First-principles data

Cl2Zn, 2D slab
functional: PBEsol+U
electron affinity: 2.82 eV

As2Se3, 2D slab, +2.4% biaxial strain in its plane
functional: DFT (PBEsol)
electron affinity: 4.76 eV

InSe, sheet
functional: HSE06@PBE
electron affinity: 4.18 eV

Mo2S2SeTe, 2D slab
functional: DFT (PBEsol)
remark: doubtful
electron affinity: 4.30 eV